Simulation summary

1. Tl2PtI6 in P21/c: r2SCAN+rVV10 magnetization M 0.00 μB per atom
2. mercurous oxide in #20: r2SCAN+rVV10 magnetization M 0.00 μB per atom
3. AgAuF4 in I4/mcm: hybrid DFT (HSE06) calculated smallest direct band-gap energy E$_{g}$,dir 2.61 eV, calculated E$_{g}$^SOC 2.51 eV
4. K$_{2}$HgMnF$_{6}$ in #225: DFT (r2SCAN) largest site-resolved magnetic moment 4.05 μ_B, volume magnetization μ$_{0M}$ 0.00 T, energy gain of the FM state over the most stable alternative spin configuration -42 meV per magnetic atom